Within DFT-PBEsol, the (100) face of ZrPd₅Ag₂ [I4/mmm] (6.0 Å film) is found to have a surface energy σ of 1.80 J/m^2.

Co₄BC [Fdd2] was studied in WC, where its theoretical VBM–CBM gap equals 0.00 eV.

ordered AlSb₀.₃₇₅P₀.₆₂₅ [C2] was studied in DFT-r2SCAN, where its conduction-band effective mass equals 0.41 m0.

Within DFT-r2SCAN, the (010) surface of Cs2CaClI3 [Immm] (12.1 Å film) is found to have a surface energy σ of 0.14 J/m^2.

Within MS1, a neutral Bi vacancy in PtAuBi2 [R-3m] (28-atom cell, from the pure elements) (remark: doubtful: it includes the strain energy of another functional's geometry) is found to have a formation energy E_f of 1.69 eV.

Within DFT-r2SCAN, a hafnium substitutional on scandium (HfSc) (next to 8 Sc and 4 Y) in Y₂Sc₃ [I4/mmm] (1 in 15) (remark: doubtful: it relaxed to a cell whose proportions differ from the given one's by over 8%) is found to have a DOS near E_F (about ±0.4 eV) of 1.753 states/eV per atom.

Fe₂CoB₂ [P4/mbm] was studied in DFT-PBEsol, where its magnetization M equals 0.85 μ_B/atom.

TaNb₆Mo₂ [C2/m] was studied in DFT-r2SCAN, where its shortest interatomic contact equals 2.772 angstrom.

The (110) face of VIrCoAl [F4̄3m] (8.3 Å film) was studied in DFT-PBEsol, where its DOS near E_F (about ±0.2 eV) equals 0.777 states/eV per atom, its spin polarization near the Fermi level equals 18.27 % and its maximum local spin moment equals 0.787 Bohr magnetons.

A nitrogen substitutional on oxygen (NO) (next to 2 Cd, 2 Mg and 2 Zn) in ordered Mg₀.₂₅Cd₀.₂₅Zn₀.₅O [Cmmm] (1 in 16) was studied in r2SCAN+D4, where its total spin magnetic moment of the cell equals 1 Bohr magnetons and its maximum local spin moment equals 0.590 Bohr magnetons.

Within DFT-r2SCAN, a chlorine substitutional on selenium (ClSe) (5-fold site) in RbSnSe₂S [P1̄] (1 in 12) is found to have a substitution energy E_sub of -0.10 eV.

Within DFT-r2SCAN, FeSnPb [Ima2] is found to have an atomic volume of 21.5 Å³/atom.

Nb5V3C3N5 [P3m1] was studied in DFT-r2SCAN, where its ΔH_f equals -0.90 eV per atom.

An iodine substitutional on tellurium (ITe) (site 1 of 4) in TiMo₃Te₈ [Cm] (1 in 16) was studied in rVV10, where its substitution energy E_sub equals -0.75 eV.

Within DFT-r2SCAN, Mn substituting for Fe (site 1 of 3) in Fe3Co5 [P4mm] (1 in 12) is found to have a DOS near E_F (about ±0.4 eV) of 0.654 states/eV per atom, a spin polarization near the Fermi level of -58.38 %, a total spin magnetic moment of the cell of 72.15 Bohr magnetons and a maximum local spin moment of 3.425 Bohr magnetons.

A neutral La-on-Pt antisite (next to 2 Zn) in La3Pt4Zn4 [C2/m] (33-atom cell, from the pure elements) was studied in DFT-r2SCAN, where its formation energy E_f equals 3.47 eV.

1T-VS2 [P-3m1] was studied in r2SCAN+D3(BJ), where its DOS near E_F (about ±0.4 eV) equals 0.521 states/eV per atom, its spin polarization near the Fermi level equals 68.91 % and its maximum local spin moment equals 1.090 Bohr magnetons.

The (001) face of Co₈Au [I4/mmm] (7.1 Å film) was studied in DFT-HSE06 (remark: doubtful: it includes the strain energy of another functional's geometry), where its surface energy σ equals 1.57 J/m^2.

Within MACE-MPA-0 (machine-learned potential), a neutral Sr-on-Ba antisite in Ba2SrAg2 [P4/mbm] (30-atom cell, from the pure elements) is found to have a formation energy E_f of -0.04 eV.

Within DFT (LDA), RuPdGa₂ [P4/mmm] (remark: doubtful: it includes the strain energy of another functional's geometry) is found to have a ΔH_f of -0.51 eV per atom.

Within DFT-r2SCAN, the (10-10) surface of Y3AuAl3Ge2 [P-62m] (18.1 Å film) is found to have a surface energy σ of 1.02 J/m^2.

Sn₃PbSe₂Te₂ [Fmm2] was studied in PBE0 (remark: doubtful: it includes the strain energy of another functional's geometry), where its energy relative to the composition-weighted average of Pb₂SeTe and Sn₂SeTe in their Pmm2 forms equals -7.386 meV atom⁻¹.

Within DFT-PBEsol, ordered Nb₂W₀.₅Mo₀.₅ [P2/m] is found to have a DOS near E_F (about ±0.4 eV) of 0.928 states/eV per atom.

Within DFT-HSE06, the (0001) face of Sc₃S₂ [R3̄c] (11.7 Å film) is found to have a theoretical VBM–CBM gap of 0.00 eV.

A neutral boron vacancy (VB) in BaPd₄B [Pnma] (24-atom cell) was studied in DFT-r2SCAN, where its average outward displacement of the defect's nearest neighbors equals -0.005 angstrom and its largest displacement of a host atom equals 0.136 angstrom.

W substituting for Bi (3-fold site) in laitakarite (Bi4Se3) [R-3m] (1 in 16) was studied in DFT (LDA) (remark: doubtful: the moment doesn't fit the electron count, so bands are partly filled on this k-mesh), where its total spin magnetic moment of the cell equals 2.424 Bohr magnetons and its maximum local spin moment equals 1.737 Bohr magnetons.

Within DFT-PBEsol, the neutral nitrogen interstitial (Nᵢ) in Ti₅In₃ [P6₃/mcm] (32-atom cell, In-rich) is found to have a formation energy E_f of -4.54 eV.

Within revM06, a strontium substitutional on rubidium (SrRb) in Rb₂K₂CdP₂ [R3̄m] (1 in 8) is found to have a maximum local spin moment of 0.020 Bohr magnetons.

Within DFT-PBEsol, Fe₄Pt₃Ni [C2/m] is found to have a bulk modulus B_0 of 228 GPa.

Within DFT-PBEsol, the (010) face of Ag₂HgSnS₃Te [Cm] (12.3 Å film) is found to have a surface energy σ of 0.31 J/m^2.

An antimony substitutional on phosphorus (SbP) in ordered Ga₀.₇₅Al₀.₂₅P₀.₂₅As₀.₇₅ [P3m1] (1 in 4) was studied in HSE12, where its theoretical largest E_g near the Fermi energy equals 1.806 eV and its theoretical ε(lowest unoccupied) − ε(highest occupied) equals 1.806 eV.

Within DFT-r2SCAN, a neutral K-on-Ag antisite in KMgAgSe2 [Cmme] (30-atom cell) is found to have a theoretical largest E_g near the Fermi energy of 2.232 eV and a theoretical ε(lowest unoccupied) − ε(highest occupied) of 2.232 eV.